Calculated properties

Within optB86b-vdW on r²SCAN geometries, Li diffusing by the vacancy mechanism in tungsten (W) in No. 229 (on W's site, paired with a vacancy of W) (remark: the same calculation in r2SCAN missed its lab check on differences between solutes) is found to have a diffusion activation energy at the equilibrium vacancy concentration of 5.03 eV and a diffusion activation energy at constant vacancy concentration of 1.75 eV.
Within PBEsol on r²SCAN geometries, W diffusing by the vacancy mechanism in zirconium (Zr) in No. 194 (on Zr's site, paired with a vacancy of Zr) (remark: the same calculation in r2SCAN missed its lab check on differences between solutes) is found to have a diffusion activation energy at the equilibrium vacancy concentration of 2.79 eV and a diffusion activation energy at constant vacancy concentration of 0.61 eV.